DFT results

Na2CsBO3 [Pmmn, No. 59]; r2SCAN; effective mass of holes in the a direction: 1.4 m_e; mh* along c: 12 m_e; mh* along b: 21 m_e